CH<sub>3</sub>-terminated α-cristobalite SiO<sub>2</sub>(101) (4.9 Si-CH<sub>3</sub>/nm²), surface Si atom (bonded to 3 O, and to F of the adsorbate; 2.3 Å below the adsorbate-free surface's top heavy atom) beside reacted NF3 (split into CH3F2N (with CH3 from the slab, with no bond to the surface) and F (on Si)), adsorbed at a surface density of 0.61 × 10¹⁴ per cm²
functional: PBEsol ΔSCF on r2SCAN+rVV10 geometries
remark: its lab check passed, but had no case like this; other products may be lower
Si 2p3/2 binding energy (referenced to the vacuum level of the adsorbate-free surface, calibrated to one measured line): 107.84 eV
ΔE<sub>B</sub>(Si 2p3/2) relative to the substrate line: 0.63 eV

p(2×2) asymmetric-dimer reconstruction of clean Si(100), surface Si atom (bonded to 3 Si, and to S of the adsorbate; 0.3 Å below the adsorbate-free surface's top heavy atom) beside reacted SF4 (split into FS (on Si) and 3 × F (on Si)), adsorbed at a surface density of 0.85 × 10¹⁴ per cm²
functional: PBEsol ΔSCF on r2SCAN+rVV10 geometries
remark: its lab check passed, but had no case like this; other products may be lower
Si 2p3/2 binding energy (referenced to the vacuum level of the adsorbate-free surface, calibrated to one measured line): 104.63 eV
ΔE<sub>B</sub>(Si 2p3/2) relative to the substrate line: 0.29 eV

CoSi<sub>2</sub>(111) (bare, Si-Co-Si termination), surface Si atom (bonded to 3 Co and 3 Si, and to O of the adsorbate; 0.1 Å below the adsorbate-free surface's top heavy atom) beside intact adsorbed SiMe3(OH), adsorbed at a surface density of 0.91 × 10¹⁴ per cm²
functional: RPBE ΔSCF on r2SCAN+rVV10 geometries
remark: its lab check passed, but had no case like this
binding energy E<sub>b</sub> of the silicon 2p3/2 level with respect to the Fermi energy after calibration to one experimental line: 99.76 eV
ΔE<sub>B</sub>(Si 2p3/2) relative to the substrate line: 0.27 eV

bare NiSi(010), in the setting Pnma, whose b is the shortest axis, surface Si atom (bonded to 4 Ni and Si, and to C of the adsorbate; level with the adsorbate-free surface's top heavy atom; one of 2 alike) beside reacted GaMe3 (split into CH3Ga (on Ni and Si) and 2 × CH3 (on Si)), coverage 0.89 per nm²
functional: PBEsol ΔSCF on r2SCAN+rVV10 geometries
remark: its lab check passed, but had no case like this; the thin slab distorts; the surface is metastable, as it has a lower form; other products may be lower
binding energy E<sub>b</sub> of the silicon 2p3/2 level with respect to the Fermi energy after calibration to one experimental line: 99.48 eV
ΔE<sub>B</sub>(Si 2p3/2) relative to the substrate line: -0.28 eV